Simulation summary

RPBE on rescaled r2SCAN geometries (VASP) gives Al substituting for Au at the (111) coherent twin boundary in Au in Fm-3m (referenced to the corresponding site in the bulk crystal) (remark: not checked against measurements) a site energy at 0.0 Å from the fault center (hexagonal stacking) of -0.017 eV and an E_seg (cubic stacking, 2.4 Å from the fault midplane) of -0.007 eV.
harmonic transition-state theory on optB88-vdW//rev-vdW-DF2 predicts that the bond-breaking step (CH3)2NNH2* → CH3N(CH2)NH2* + hydrogen adatom on rhodium (111) with a preadsorbed PF3 density of 3.0 nm⁻² (cell cross-section 1.01 nm^2) (remark: the same calculation in rev-vdW-DF2 missed its lab check on clean surfaces' barriers; the barrier may be too high, as the path starts above the reactants' lowest state; the layer rearranges into a higher form than its reference, and a lower one may exist; any barrier to entering the layer is left out; may be too fast, as any rise to the separated fragments isn't counted) has a log10(reaction probability per collision from the gas) at 300 °C, site blocking by the layer ignored of 0.0.
LDA gives wurtzite GaN with 16.7% Li and 16.7% Ta on the cation sublattice (zero pressure, one Ga32Li8Ta8N48 SQS, single-domain state) (remark: the same calculation in r2SCAN+rVV10 missed its lab check; the gap is narrow, which makes responses unsure) a piezoelectric charge coefficient (d31) of -4.1 pm/V and a piezoelectric charge coefficient (d15) of -3.9 pm/V.
r2SCAN molecular dynamics predicts that one impact of a neutral 25 eV F atom on Si(100)-(2×1), with one Cl on each dimer atom (incident along the normal, aimed at a point 0.1 Å from the highest Si atom, on a line that passes 0.75 Å from Cl 1.9 Å above the top and 0.10 Å from Si at the top, slab at 0 K, depths below the host's highest atom, negative above it) (remark: one trajectory, not a mean) has a projectile kinetic energy E_k at time 22.5 fs of 14.54 eV, a projectile kinetic energy E_k at time 27.7 fs of 14.17 eV, a projectile kinetic energy E_k at time 59.8 fs of 4.29 eV, a projectile kinetic energy E_k at time 138.5 fs of 0.94 eV, a projectile kinetic energy E_k at time 276.7 fs of 0.87 eV and a projectile kinetic energy E_k at time 363.2 fs of 0.16 eV.
r2SCAN gives Sb at the Σ11 (332)[1-10] symmetric tilt grain boundary in bcc Mo (solute swapped for a Mo atom 2.5 Å from the plane of the boundary, one per 0.93 nm² of boundary area) (remark: this method missed its lab check) a segregation energy relative to a substitutional site in bulk Mo (negative = favorable segregation) of -0.67 eV.
HSE06 ΔSCF on r2SCAN geometries predicts that a Ga atom (neighbours O at 1.82, 1.86 and 1.90 Å; H at 1.58 Å; nearest metal Ga at 2.96 Å; 1.58 Å from the defect) at an O vacancy holding one H (charge +1; as H on metal; the missing O was bonded to 1 Ga and 2 Zn; nearest metals Ga at 1.7 Å, Zn at 2.0 Å, Zn at 2.1 Å, Ga at 3.0 Å and Zn at 3.4 Å) in amorphous GaZnO_x (Ga/Zn = 1/2) (remark: not checked against measurements; a learned potential made the glass; without the cell's charged background, about 0.2 eV higher per unit of positive charge) has a Ga 2p core-level shift (CLS) from the mean Ga binding energy in the pristine film of 0.44 eV.
HSE06 on r2SCAN+rVV10 geometries gives polar orthorhombic HfO2 (space group 29) with cation-site Gd at 6.25% and compensating O vacancies on 1.56% of the O sublattice ((111) film, equibiaxial strain 0%, one SQS realization (Hf30Gd2O63), lowest unconstrained path found for polarization switching in 32 f.u.) (remark: not checked against measurements) a ΔE_sw (switching barrier) of 44.3 meV per formula unit.
HISS predicts that the hydrogen-aluminum pair (H_i–Al_Si) in β-Si3N4 (net spin moment: 0 μB for charge 0, 1 μB for charge -1, metastable defect configuration for charge -1) (remark: one charge is never the lowest (negative U); such values missed their lab check) has a vertical excitation energy from the defect level to the CBM, initial charge state -1 of 2.24 eV and a vertical emission energy for radiative capture of a hole by the defect in charge state -1 of 4.38 eV.
r2SCAN predicts that Al on Si's site next to B on Si's site in 4H-SiC in P63mc (in its lowest form at each charge) (remark: not checked against measurements) has a minimum principal component of the elastic dipole tensor for q = 0 (positive = expansive) of -5.3 eV, a middle principal value of the elastic dipole tensor P_ij at q = 0 (positive = expands the crystal) of -0.1 eV and a highest principal component of the elastic dipole tensor, P_max (charge state 0, positive for expansion of the host) of 0.6 eV.
HSE06+D3(BJ) predicts that interstitial H near the interface of amorphous HfO2 on monolayer WS2 (0.4 Å into the monolayer WS2 from interface 2, bonded to 1 O at charge +1, bonded to 1 Hf at charge -1, Fermi level at the VBM of monolayer WS2, against H2 molecules) (remark: one site in one model; not checked against measurements) has a defect formation energy E_f for q = +1 of -2.39 eV, a defect formation energy E_f for q = 0 of 1.82 eV and a defect formation energy E_f for q = -1 of 3.19 eV.
r2SCAN gives vacancy-mediated migration of gallium in TiAlN2 (titanium aluminum nitride) in I41/amd (alloy with ordered site occupancy, diffusing atom at a N lattice site, forming a pair with a missing N atom) (remark: not checked against measurements) a binding energy of the solute–vacancy pair (positive values mean binding) of 1.11 eV.
HSE06 gives cadmium substituting for magnesium (CdMg) in MgO (magnesium oxide) (total magnetic moment 1 μB for q = +1 and 0 μB for q = 0) (remark: from an extrapolated curve; such values missed their lab check) an E(q = +1, R_eq of q = 0) − E(q = +1, R_eq of q = +1) of 0.77 eV and a Huang-Rhys parameter for charge state +1, from the relaxed geometry of charge state 0 of 11.